When an O-vacancy–2F complex near the interface of an orthorhombic Hf₀.₅Zr₀.₅O₂(100) layer on amorphous Al₂O₃ (0.0 Å into the amorphous Al2O3 from interface 1) is calculated with HISS (remark: one site in one model; a metastable level in HSE06; includes a wider rearrangement of the stack; involves a charge at which the stack's own anions bond to each other; the same calculation in HSE06 missed its lab check), the E(+2/+1) − Ev, orthorhombic Hf₀.₅Zr₀.₅O₂ is 2.43 eV.
We ran HISS on the N-decorated V_O near the interface between the (100) face of orthorhombic Hf₀.₅Zr₀.₅O₂ and amorphous SiO₂ (0.7 Å into the orthorhombic Hf0.5Zr0.5O2 from interface 1) (remark: one site in one model; the defect moves or rebonds away from this site; includes a wider rearrangement of the stack; the same calculation in HSE06 missed its lab check) and found that its E(+3/+1) − Ev, orthorhombic Hf₀.₅Zr₀.₅O₂ is 3.00 eV.